Relaxed structures from a DFT study of Nb at the Σ3 (112)[1-10] symmetric tilt grain boundary in fcc Ir

They can include metastable forms and reference structures, such as a clean host or a free molecule. Learned potentials proposed many of the starting structures, and made any amorphous part.

A periodic cell (Ir127Nb), relaxed in r2SCAN with the first 16 atoms held:
128
Lattice="5.4376 6.6597 0 -5.4376 6.6597 0 0 0 25.5687" pbc="T T T"
Ir -0.68 1.606 0.54
Ir -3.399 8.266 0.54
Ir -0.68 8.266 0.54
Ir 2.039 8.266 0.54
Ir -4.758 6.097 1.374
Ir -2.039 6.097 1.374
Ir 0.68 6.098 1.374
Ir 3.399 6.097 1.374
Ir -2.039 2.767 24.195
Ir 0.68 2.768 24.195
Ir -2.039 9.427 24.195
Ir 0.68 9.427 24.195
Ir -3.399 4.936 25.029
Ir -0.68 4.936 25.029
Ir 2.039 4.936 25.029
Ir -0.68 11.596 25.029
Ir -0.68 3.863 2.008
Ir 2.038 3.863 2.006
Ir -0.68 10.523 2.006
Ir 2.039 10.522 2.008
Ir 0.68 1.67 2.839
Ir -2.037 8.33 2.835
Ir 0.683 8.329 2.839
Ir 3.4 8.325 2.839
Ir -3.402 6.106 3.695
Ir -0.68 6.106 3.696
Ir 2.041 6.106 3.695
Ir 4.753 6.105 3.695
Ir -2.04 3.887 4.39
Ir 0.681 3.889 4.388
Ir 0.676 10.548 4.389
Ir -2.04 10.551 4.394
Ir -0.681 1.68 5.218
Ir -3.4 8.344 5.212
Ir -0.681 8.344 5.212
Ir 2.038 8.34 5.219
Ir -4.747 6.13 6.007
Ir -2.041 6.132 6.028
Ir 0.665 6.13 6.006
Ir 3.397 6.133 6.043
Ir -0.677 3.897 6.743
Ir 2.042 3.9 6.742
Ir -0.686 10.56 6.743
Ir 2.033 10.556 6.743
Ir 0.676 1.688 7.571
Ir -2.041 8.331 7.56
Ir 0.679 8.346 7.571
Ir 3.396 8.34 7.573
Ir -3.406 6.14 8.371
Ir -0.678 6.14 8.372
Ir 2.054 6.143 8.41
Ir 4.738 6.143 8.411
Ir -2.042 3.927 9.073
Ir 0.698 3.95 9.069
Ir -2.041 10.585 9.091
Ir 0.657 10.61 9.069
Ir -0.683 1.705 9.938
Ir -3.407 8.348 9.939
Ir -0.684 8.348 9.939
Ir 2.032 8.363 9.939
Ir -4.764 6.141 10.751
Ir 0.68 6.141 10.753
Ir -2.042 6.157 10.779
Nb 3.395 6.226 10.918
Ir -0.673 3.93 11.384
Ir 2.024 3.893 11.396
Ir -0.672 10.553 11.396
Ir 2.026 10.589 11.385
Ir 0.661 1.728 12.249
Ir -2.042 8.402 12.242
Ir 0.691 8.387 12.249
Ir 3.395 8.498 12.28
Ir -2.044 5.028 13.326
Ir 0.683 5.025 13.33
Ir 0.668 11.684 13.329
Ir 3.394 4.981 13.362
Ir -3.402 7.196 14.145
Ir -0.683 7.196 14.145
Ir 2.045 7.184 14.129
Ir 4.744 7.185 14.129
Ir -2.042 2.774 14.83
Ir 0.676 2.767 14.803
Ir -2.042 9.404 14.83
Ir 0.677 9.427 14.803
Ir -3.406 4.973 15.627
Ir -0.683 4.973 15.627
Ir 2.032 4.965 15.64
Ir -0.683 11.625 15.64
Ir -4.763 7.201 16.475
Ir -2.041 7.196 16.48
Ir 0.681 7.201 16.474
Ir 3.397 7.203 16.469
Ir -0.68 2.76 17.189
Ir 2.036 2.757 17.191
Ir -0.682 9.417 17.191
Ir 2.034 9.419 17.188
Ir -2.041 4.975 18.003
Ir 0.676 4.974 18.008
Ir 3.397 4.975 18.005
Ir 0.679 11.634 18.008
Ir -3.402 7.189 18.816
Ir -0.68 7.189 18.816
Ir 2.038 7.189 18.816
Ir 4.755 7.189 18.816
Ir -2.04 2.767 19.537
Ir 0.678 2.767 19.54
Ir -2.041 9.426 19.539
Ir 0.678 9.426 19.54
Ir -3.401 4.982 20.354
Ir -0.682 4.982 20.354
Ir 2.037 4.983 20.355
Ir -0.682 11.643 20.355
Ir -4.759 7.198 21.171
Ir -2.04 7.197 21.17
Ir 0.679 7.197 21.171
Ir 3.397 7.197 21.17
Ir -0.682 2.754 21.874
Ir 2.037 2.755 21.874
Ir -0.682 9.414 21.874
Ir 2.038 9.414 21.874
Ir -2.039 4.988 22.728
Ir 0.679 4.988 22.728
Ir 3.399 4.988 22.728
Ir 0.681 11.648 22.728
Ir -3.4 7.188 23.558
Ir -0.681 7.188 23.559
Ir 2.039 7.187 23.559
Ir 4.757 7.188 23.559

A periodic cell (Ir127Nb), relaxed in r2SCAN with the first 16 atoms held:
128
Lattice="5.4376 6.6597 0 -5.4376 6.6597 0 0 0 25.5687" pbc="T T T"
Ir -0.68 1.606 0.54
Ir -3.399 8.266 0.54
Ir -0.68 8.266 0.54
Ir 2.039 8.266 0.54
Ir -4.758 6.097 1.374
Ir -2.039 6.097 1.374
Ir 0.68 6.098 1.374
Ir 3.399 6.097 1.374
Ir -2.039 2.767 24.195
Ir 0.68 2.768 24.195
Ir -2.039 9.427 24.195
Ir 0.68 9.427 24.195
Ir -3.399 4.936 25.029
Ir -0.68 4.936 25.029
Ir 2.039 4.936 25.029
Ir -0.68 11.596 25.029
Ir -0.681 3.857 2.023
Ir 2.039 3.858 2.011
Ir -0.68 10.518 2.007
Ir 2.038 10.518 2.011
Ir 0.681 1.657 2.84
Ir -2.037 8.319 2.841
Ir 0.681 8.319 2.841
Ir 3.401 8.317 2.84
Ir -3.403 6.088 3.694
Ir -0.681 6.09 3.693
Ir 2.04 6.088 3.694
Ir 4.756 6.084 3.695
Ir -2.041 3.87 4.396
Ir 0.679 3.87 4.396
Ir -2.038 10.529 4.394
Ir 0.675 10.529 4.394
Ir -0.682 1.658 5.216
Ir -3.399 8.314 5.214
Ir -0.682 8.32 5.221
Ir 2.035 8.314 5.215
Ir -4.761 6.099 6.034
Ir -2.044 6.103 6.026
Ir 0.68 6.104 6.026
Ir 3.397 6.098 6.034
Ir 2.026 3.868 6.727
Ir 2.047 10.528 6.728
Ir -0.682 3.868 6.755
Ir -0.681 10.53 6.765
Ir 0.679 1.649 7.563
Ir -2.041 8.313 7.562
Ir 0.676 8.314 7.563
Ir 3.393 8.31 7.563
Ir -3.403 6.097 8.387
Ir -0.682 6.065 8.365
Ir 2.038 6.097 8.387
Ir 4.755 6.084 8.398
Ir -2.049 3.873 9.086
Ir 0.684 3.874 9.085
Ir -2.032 10.539 9.131
Ir 0.667 10.54 9.131
Ir -0.685 1.65 9.945
Ir -3.389 8.331 9.929
Ir -0.685 8.296 9.919
Ir 2.02 8.331 9.93
Ir -2.04 6.093 10.744
Ir 0.675 6.093 10.744
Ir -4.762 6.121 10.757
Ir 3.397 6.121 10.756
Ir -0.683 3.878 11.425
Ir 2.014 3.872 11.43
Ir 2.057 10.532 11.431
Nb -0.683 10.479 11.508
Ir 0.676 1.706 12.245
Ir -2.071 8.321 12.221
Ir 0.704 8.32 12.22
Ir 3.396 8.365 12.245
Ir -2.052 5.08 13.327
Ir 0.683 5.08 13.327
Ir 3.4 5.107 13.335
Ir 0.67 11.767 13.336
Ir -0.683 7.243 14.161
Ir 4.754 7.246 14.174
Ir -3.395 7.258 14.192
Ir 2.029 7.258 14.192
Ir -2.043 2.828 14.796
Ir 0.678 2.828 14.795
Ir -2.035 9.49 14.773
Ir 0.671 9.49 14.774
Ir -3.391 5.022 15.644
Ir -0.684 5.019 15.626
Ir 2.024 5.022 15.644
Ir -0.684 11.676 15.626
Ir -4.759 7.25 16.497
Ir 3.396 7.249 16.497
Ir -2.038 7.251 16.495
Ir 0.674 7.251 16.495
Ir -0.682 2.803 17.182
Ir 2.04 2.804 17.181
Ir -0.682 9.467 17.179
Ir 2.033 9.463 17.182
Ir -2.041 5.011 18.005
Ir 0.678 5.011 18.005
Ir 3.397 5.012 18.005
Ir 0.677 11.672 18.005
Ir -3.4 7.22 18.83
Ir -0.682 7.222 18.832
Ir 2.037 7.22 18.83
Ir 4.756 7.221 18.828
Ir -2.041 2.797 19.534
Ir 0.679 2.797 19.534
Ir -2.04 9.456 19.534
Ir 0.677 9.456 19.534
Ir -3.4 5.006 20.357
Ir -0.681 5.006 20.352
Ir 2.037 5.006 20.357
Ir -0.681 11.666 20.356
Ir -4.759 7.216 21.178
Ir -2.041 7.216 21.179
Ir 0.678 7.216 21.179
Ir 3.397 7.216 21.178
Ir -0.681 2.772 21.87
Ir 2.038 2.772 21.872
Ir -0.681 9.431 21.873
Ir 2.037 9.431 21.871
Ir -2.038 4.997 22.729
Ir 0.681 4.998 22.729
Ir 3.399 4.997 22.729
Ir 0.681 11.657 22.729
Ir -3.4 7.192 23.563
Ir -0.68 7.193 23.563
Ir 2.039 7.192 23.563
Ir 4.758 7.193 23.561

A periodic cell (Ir127Nb), relaxed in r2SCAN with the first 16 atoms held:
128
Lattice="5.4376 6.6597 0 -5.4376 6.6597 0 0 0 25.5687" pbc="T T T"
Ir -0.68 1.606 0.54
Ir -3.399 8.266 0.54
Ir -0.68 8.266 0.54
Ir 2.039 8.266 0.54
Ir -4.758 6.097 1.374
Ir -2.039 6.097 1.374
Ir 0.68 6.098 1.374
Ir 3.399 6.097 1.374
Ir -2.039 2.767 24.195
Ir 0.68 2.768 24.195
Ir -2.039 9.427 24.195
Ir 0.68 9.427 24.195
Ir -3.399 4.936 25.029
Ir -0.68 4.936 25.029
Ir 2.039 4.936 25.029
Ir -0.68 11.596 25.029
Ir -0.679 3.861 2.011
Ir 2.038 3.859 2.003
Ir -0.68 10.519 2.004
Ir 2.038 10.52 2.011
Ir 0.683 1.659 2.839
Ir -2.037 8.327 2.844
Ir 0.68 8.319 2.839
Ir 3.4 8.326 2.844
Ir -3.401 6.098 3.695
Ir -0.68 6.098 3.695
Ir 2.036 6.093 3.701
Ir 4.757 6.093 3.701
Ir -2.04 3.879 4.399
Ir 0.665 3.876 4.367
Ir -2.04 10.54 4.396
Ir 0.692 10.536 4.367
Ir -0.678 1.665 5.219
Ir -3.398 8.326 5.216
Ir -0.685 8.326 5.217
Ir 2.034 8.325 5.221
Ir -4.759 6.116 6.038
Ir -2.041 6.084 6.019
Ir 0.676 6.117 6.038
Ir 3.396 6.101 6.038
Ir -0.679 3.875 6.753
Ir 2.038 3.879 6.753
Ir -0.683 10.539 6.754
Ir 2.033 10.535 6.753
Ir 0.695 1.687 7.559
Ir -2.041 8.327 7.573
Ir 0.661 8.347 7.559
Ir 3.396 8.319 7.57
Ir -3.405 6.106 8.39
Ir -0.679 6.106 8.391
Ir 2.034 6.111 8.398
Ir 4.758 6.11 8.398
Ir -2.04 3.887 9.094
Ir 0.673 3.89 9.093
Nb -2.041 10.559 9.117
Ir 0.684 10.551 9.093
Ir -0.683 1.657 9.946
Ir -3.403 8.311 9.943
Ir -0.685 8.31 9.943
Ir 2.033 8.316 9.946
Ir -4.781 6.096 10.782
Ir -2.042 6.111 10.763
Ir 0.697 6.097 10.783
Ir 3.396 6.125 10.777
Ir -0.68 3.883 11.423
Ir 2.037 3.859 11.438
Ir -0.684 10.519 11.438
Ir 2.033 10.542 11.424
Ir 0.667 1.704 12.247
Ir -2.041 8.367 12.24
Ir 0.688 8.363 12.246
Ir 3.396 8.398 12.26
Ir -2.044 5.069 13.328
Ir 0.667 5.08 13.335
Ir 3.394 5.063 13.33
Ir 0.683 11.739 13.335
Ir -3.401 7.233 14.168
Ir -0.683 7.234 14.169
Ir 2.042 7.232 14.171
Ir 4.749 7.232 14.171
Ir -2.042 2.812 14.802
Ir 0.677 2.812 14.794
Ir -2.042 9.468 14.792
Ir 0.677 9.471 14.795
Ir -3.403 5.007 15.63
Ir -0.684 5.008 15.63
Ir 2.035 5.005 15.63
Ir -0.683 11.665 15.63
Ir -4.76 7.236 16.489
Ir -2.041 7.235 16.489
Ir 0.678 7.236 16.489
Ir 3.397 7.235 16.491
Ir -0.682 2.792 17.184
Ir 2.036 2.791 17.183
Ir -0.682 9.451 17.183
Ir 2.037 9.452 17.184
Ir -2.04 5.002 18.005
Ir 0.678 5.002 18.005
Ir 3.397 5.002 18.004
Ir 0.679 11.662 18.004
Ir -3.401 7.212 18.826
Ir -0.681 7.212 18.825
Ir 2.037 7.213 18.826
Ir 4.756 7.213 18.826
Ir -2.041 2.789 19.535
Ir 0.679 2.788 19.535
Ir -2.041 9.449 19.534
Ir 0.678 9.448 19.535
Ir -3.4 5 20.356
Ir -0.681 5 20.356
Ir 2.038 5 20.355
Ir -0.682 11.66 20.355
Ir -4.759 7.212 21.177
Ir -2.04 7.211 21.176
Ir 0.679 7.212 21.177
Ir 3.397 7.211 21.176
Ir -0.681 2.767 21.872
Ir 2.038 2.767 21.872
Ir -0.682 9.427 21.872
Ir 2.038 9.427 21.872
Ir -2.038 4.995 22.729
Ir 0.681 4.995 22.729
Ir 3.4 4.994 22.729
Ir 0.681 11.655 22.729
Ir -3.399 7.191 23.561
Ir -0.68 7.191 23.561
Ir 2.039 7.191 23.562
Ir 4.757 7.192 23.562

A periodic cell (Ir127Nb), relaxed in r2SCAN with the first 16 atoms held:
128
Lattice="5.4376 6.6597 0 -5.4376 6.6597 0 0 0 25.5687" pbc="T T T"
Ir -0.68 1.606 0.54
Ir -3.399 8.266 0.54
Ir -0.68 8.266 0.54
Ir 2.039 8.266 0.54
Ir -4.758 6.097 1.374
Ir -2.039 6.097 1.374
Ir 0.68 6.098 1.374
Ir 3.399 6.097 1.374
Ir -2.039 2.767 24.195
Ir 0.68 2.768 24.195
Ir -2.039 9.427 24.195
Ir 0.68 9.427 24.195
Ir -3.399 4.936 25.029
Ir -0.68 4.936 25.029
Ir 2.039 4.936 25.029
Ir -0.68 11.596 25.029
Ir -0.679 3.861 2.006
Ir 2.039 3.86 2.006
Ir -0.681 10.521 2.006
Ir 2.037 10.521 2.006
Ir 0.681 1.663 2.838
Ir -2.037 8.323 2.837
Ir 0.683 8.323 2.838
Ir 3.4 8.325 2.843
Ir -3.4 6.097 3.695
Ir -0.682 6.098 3.695
Ir 2.04 6.098 3.696
Ir 4.754 6.098 3.696
Ir -2.041 3.883 4.385
Ir 0.679 3.882 4.386
Ir -2.041 10.539 4.385
Ir 0.677 10.542 4.386
Ir -0.68 1.669 5.212
Ir -3.398 8.332 5.209
Ir -0.684 8.332 5.209
Ir 2.035 8.329 5.211
Ir -4.761 6.116 6.027
Ir -2.041 6.122 6.033
Ir 0.678 6.115 6.028
Ir 3.397 6.116 6.038
Ir -0.683 3.886 6.731
Ir 2.036 3.882 6.746
Ir -0.682 10.542 6.745
Ir 2.038 10.546 6.732
Ir 0.664 1.673 7.537
Ir 0.689 8.333 7.537
Ir -2.042 8.334 7.562
Ir 3.396 8.331 7.559
Ir -3.398 6.124 8.383
Ir -0.687 6.124 8.384
Ir 2.03 6.124 8.388
Ir 4.761 6.124 8.388
Ir -2.042 3.882 9.061
Ir 0.673 3.905 9.074
Ir -2.042 10.56 9.083
Ir 0.68 10.565 9.074
Ir -0.684 1.684 9.938
Ir -3.408 8.335 9.943
Ir -0.683 8.335 9.944
Ir 2.031 8.344 9.938
Ir -2.043 6.142 10.746
Ir 3.395 6.145 10.767
Ir -4.74 6.175 10.77
Ir 0.655 6.175 10.769
Ir -0.685 3.911 11.397
Ir 2.037 3.908 11.39
Ir -0.687 10.567 11.39
Ir 2.036 10.571 11.397
Ir 0.659 1.745 12.247
Ir 0.693 8.405 12.247
Ir 3.394 8.396 12.247
Nb -2.043 8.416 12.288
Ir 3.394 5.029 13.33
Ir -2.044 5.085 13.316
Ir 0.677 5.051 13.323
Ir 0.672 11.711 13.323
Ir -3.433 7.212 14.168
Ir -0.654 7.212 14.168
Ir 2.033 7.217 14.158
Ir 4.755 7.217 14.158
Ir -2.042 2.799 14.791
Ir 0.676 2.798 14.8
Ir 0.677 9.458 14.8
Ir -2.042 9.471 14.869
Ir -3.397 4.991 15.632
Ir -0.691 4.991 15.632
Ir 2.031 4.992 15.634
Ir -0.682 11.653 15.634
Ir -4.769 7.226 16.507
Ir -2.041 7.23 16.478
Ir 0.686 7.227 16.507
Ir 3.396 7.223 16.484
Ir -0.685 2.781 17.186
Ir 2.026 2.774 17.204
Ir -0.672 9.434 17.204
Ir 2.04 9.441 17.186
Ir -2.041 4.994 18.003
Ir 0.675 4.991 18.007
Ir 3.396 4.992 18.006
Ir 0.68 11.651 18.007
Ir -3.4 7.205 18.827
Ir -0.683 7.205 18.828
Ir 2.037 7.205 18.825
Ir 4.755 7.205 18.825
Ir -2.041 2.781 19.541
Ir 0.675 2.781 19.544
Ir -2.041 9.442 19.544
Ir 0.681 9.441 19.544
Ir -3.4 4.994 20.357
Ir -0.683 4.994 20.357
Ir 2.037 4.994 20.357
Ir -0.682 11.654 20.357
Ir -4.761 7.206 21.178
Ir -2.041 7.206 21.178
Ir 0.679 7.206 21.178
Ir 3.397 7.206 21.173
Ir -0.683 2.762 21.877
Ir 2.037 2.763 21.875
Ir -0.68 9.423 21.875
Ir 2.039 9.422 21.877
Ir -2.039 4.993 22.729
Ir 0.68 4.992 22.73
Ir 3.399 4.994 22.729
Ir 0.68 11.652 22.73
Ir -3.399 7.19 23.561
Ir -0.68 7.19 23.562
Ir 2.038 7.191 23.562
Ir 4.758 7.19 23.563

A periodic cell (Ir127Nb), relaxed in r2SCAN with the first 16 atoms held:
128
Lattice="5.4376 6.6597 0 -5.4376 6.6597 0 0 0 25.5687" pbc="T T T"
Ir -0.68 1.606 0.54
Ir -3.399 8.266 0.54
Ir -0.68 8.266 0.54
Ir 2.039 8.266 0.54
Ir -4.758 6.097 1.374
Ir -2.039 6.097 1.374
Ir 0.68 6.098 1.374
Ir 3.399 6.097 1.374
Ir -2.039 2.767 24.195
Ir 0.68 2.768 24.195
Ir -2.039 9.427 24.195
Ir 0.68 9.427 24.195
Ir -3.399 4.936 25.029
Ir -0.68 4.936 25.029
Ir 2.039 4.936 25.029
Ir -0.68 11.596 25.029
Ir -0.681 3.863 2.007
Ir 2.039 3.862 2.006
Ir -0.68 10.519 2.004
Ir 2.037 10.521 2.006
Ir 0.682 1.664 2.838
Ir -2.037 8.325 2.838
Ir 0.681 8.326 2.838
Ir 3.401 8.323 2.838
Ir -3.399 6.096 3.696
Ir -0.681 6.102 3.699
Ir 2.036 6.096 3.696
Ir 4.756 6.101 3.701
Ir -2.039 3.884 4.388
Ir 0.677 3.884 4.388
Ir -2.04 10.54 4.394
Ir 0.678 10.541 4.394
Ir -0.682 1.67 5.216
Ir -3.409 8.333 5.191
Ir -0.681 8.333 5.217
Ir 2.046 8.333 5.192
Ir -4.756 6.118 6.037
Ir -2.039 6.119 6.031
Ir 0.676 6.119 6.031
Ir 3.392 6.119 6.038
Ir -0.682 3.862 6.739
Ir 2.036 3.887 6.745
Ir 2.039 10.547 6.745
Ir -0.682 10.537 6.755
Ir 0.679 1.672 7.565
Ir -2.041 8.333 7.571
Ir 0.676 8.333 7.571
Ir 3.394 8.331 7.566
Ir -3.381 6.146 8.382
Ir -0.683 6.124 8.401
Ir 2.017 6.146 8.383
Ir 4.756 6.125 8.395
Ir -2.045 3.907 9.084
Ir 0.68 3.908 9.084
Ir -2.041 10.564 9.084
Ir 0.677 10.563 9.084
Ir -0.685 1.677 9.947
Ir -3.404 8.338 9.948
Ir 2.034 8.339 9.949
Nb -0.685 8.328 9.981
Ir -4.752 6.146 10.771
Ir -2.047 6.129 10.766
Ir 0.682 6.129 10.766
Ir 3.388 6.145 10.77
Ir -0.683 3.898 11.401
Ir 2.055 3.883 11.415
Ir 2.015 10.543 11.415
Ir -0.683 10.598 11.401
Ir 0.679 1.735 12.25
Ir -2.061 8.433 12.267
Ir 0.696 8.432 12.267
Ir 3.393 8.394 12.25
Ir 3.392 5.049 13.336
Ir -2.043 5.052 13.322
Ir 0.675 5.052 13.323
Ir 0.677 11.708 13.336
Ir -0.684 7.227 14.142
Ir -3.407 7.21 14.167
Ir 2.04 7.21 14.167
Ir 4.754 7.216 14.156
Ir -2.043 2.795 14.799
Ir 0.677 2.795 14.799
Ir -2.043 9.46 14.819
Ir 0.677 9.459 14.819
Ir -3.398 4.99 15.636
Ir -0.685 4.998 15.625
Ir 2.028 4.99 15.636
Ir -0.684 11.655 15.634
Ir -4.76 7.224 16.483
Ir -2.041 7.225 16.481
Ir 0.676 7.225 16.481
Ir 3.395 7.223 16.483
Ir -0.683 2.781 17.184
Ir 2.035 2.78 17.187
Ir -0.682 9.439 17.195
Ir 2.038 9.439 17.186
Ir -2.041 4.993 18.003
Ir 0.677 4.993 18.003
Ir 3.396 4.993 18.006
Ir 0.678 11.653 18.006
Ir -3.402 7.206 18.821
Ir -0.682 7.205 18.821
Ir 2.037 7.206 18.821
Ir 4.755 7.205 18.82
Ir -2.039 2.782 19.537
Ir 0.677 2.781 19.537
Ir -2.042 9.441 19.538
Ir 0.679 9.441 19.538
Ir -3.4 4.994 20.356
Ir -0.682 4.994 20.353
Ir 2.036 4.994 20.356
Ir -0.682 11.655 20.355
Ir -4.759 7.207 21.173
Ir -2.04 7.207 21.175
Ir 0.678 7.207 21.174
Ir 3.396 7.207 21.174
Ir -0.681 2.763 21.874
Ir 2.037 2.763 21.873
Ir -0.681 9.423 21.872
Ir 2.038 9.423 21.873
Ir -2.039 4.993 22.729
Ir 0.681 4.994 22.729
Ir 3.399 4.993 22.728
Ir 0.68 11.653 22.728
Ir -3.399 7.191 23.559
Ir -0.68 7.191 23.561
Ir 2.038 7.19 23.56
Ir 4.757 7.191 23.56

A slab (Ir127Nb), relaxed in r2SCAN with the first 16 atoms held:
128
Lattice="5.4376 6.6597 0 -5.4376 6.6597 0 0 0 37.24" pbc="T T F"
Ir -2.042 2.775 17.245
Ir 0.677 2.776 17.245
Ir -2.042 9.435 17.245
Ir 0.677 9.435 17.245
Ir -3.402 4.942 18.081
Ir -0.683 4.942 18.081
Ir 2.036 4.942 18.081
Ir -0.683 11.602 18.081
Ir -0.683 1.612 19.157
Ir -3.402 8.273 19.157
Ir -0.683 8.272 19.157
Ir 2.036 8.272 19.157
Ir -4.761 6.105 19.993
Ir -2.042 6.105 19.993
Ir 0.677 6.106 19.993
Ir 3.396 6.105 19.993
Ir -2.045 5.099 6.496
Ir 0.674 5.099 6.495
Ir 3.393 5.099 6.496
Ir 0.674 11.758 6.496
Ir -3.404 7.229 7.212
Ir -0.685 7.229 7.212
Ir 2.033 7.229 7.212
Ir 4.752 7.229 7.212
Ir -2.045 2.769 7.837
Ir 0.674 2.769 7.837
Ir -2.045 9.428 7.837
Ir 0.674 9.428 7.837
Ir -3.405 4.985 8.716
Ir -0.686 4.985 8.716
Ir 2.032 4.985 8.716
Ir -0.686 11.645 8.716
Ir -4.764 7.243 9.529
Ir -2.045 7.243 9.529
Ir 0.673 7.243 9.529
Ir 3.392 7.243 9.529
Ir -0.685 2.787 10.232
Ir 2.033 2.787 10.233
Ir -0.685 9.447 10.232
Ir 2.034 9.447 10.233
Ir -2.044 4.993 11.042
Ir 0.675 4.993 11.042
Ir 3.394 4.993 11.042
Ir 0.675 11.652 11.042
Ir -3.403 7.212 11.854
Ir -0.684 7.212 11.855
Ir 2.034 7.212 11.854
Ir 4.753 7.212 11.854
Ir -2.043 2.788 12.586
Ir 0.676 2.788 12.585
Ir -2.043 9.448 12.586
Ir 0.676 9.448 12.586
Ir -3.404 5.007 13.41
Ir -0.685 5.007 13.409
Ir 2.034 5.007 13.41
Ir -0.685 11.667 13.409
Ir -4.761 7.216 14.217
Ir -2.042 7.216 14.217
Ir 0.677 7.216 14.217
Ir 3.395 7.216 14.216
Ir -0.683 2.772 14.918
Ir 2.035 2.772 14.918
Ir -0.683 9.432 14.917
Ir 2.036 9.432 14.918
Ir -2.042 5.004 15.782
Ir 0.677 5.005 15.782
Ir 3.396 5.004 15.782
Ir 0.677 11.664 15.782
Ir -3.402 7.197 16.611
Ir -0.683 7.197 16.61
Ir 2.036 7.197 16.611
Ir 4.755 7.197 16.608
Ir -0.683 3.868 20.626
Ir 2.037 3.868 20.627
Ir -0.683 10.526 20.624
Ir 2.035 10.527 20.627
Ir 0.678 1.673 21.457
Ir -2.041 8.335 21.453
Ir 0.676 8.335 21.453
Ir 3.394 8.333 21.457
Ir -3.401 6.1 22.318
Ir -0.683 6.107 22.322
Ir 2.034 6.1 22.319
Ir 4.754 6.106 22.324
Ir -2.042 3.89 23.021
Ir 0.675 3.89 23.021
Ir -2.042 10.546 23.023
Ir 0.676 10.546 23.022
Ir -0.685 1.678 23.835
Ir -3.411 8.34 23.806
Ir -0.685 8.339 23.834
Ir 2.042 8.34 23.806
Ir -4.757 6.119 24.658
Ir -2.04 6.119 24.653
Ir 0.673 6.119 24.653
Ir 3.39 6.119 24.657
Ir -0.684 3.863 25.373
Ir 2.037 3.885 25.39
Ir -0.684 10.535 25.393
Ir 2.033 10.544 25.39
Ir 0.675 1.664 26.203
Ir -2.044 8.327 26.193
Ir 0.676 8.327 26.193
Ir 3.393 8.324 26.203
Ir -3.382 6.145 27.002
Ir -0.685 6.125 27.021
Ir 2.012 6.145 27.002
Ir 4.753 6.121 27.012
Ir -2.047 3.917 27.709
Ir 0.677 3.917 27.709
Ir -2.04 10.568 27.72
Ir 0.669 10.568 27.72
Ir -0.685 1.663 28.529
Ir -3.392 8.316 28.535
Ir 2.021 8.317 28.535
Nb -0.685 8.346 28.597
Ir -4.746 6.101 29.386
Ir -2.053 6.084 29.386
Ir 0.684 6.085 29.388
Ir 3.376 6.101 29.386
Ir -0.684 3.898 30.016
Ir 2.061 3.868 30.05
Ir 2.007 10.528 30.05
Ir -0.685 10.581 30.08
Ir 0.656 1.763 30.746
Ir 3.413 8.423 30.745
Ir -2.042 8.426 30.787
Ir 0.673 8.425 30.787
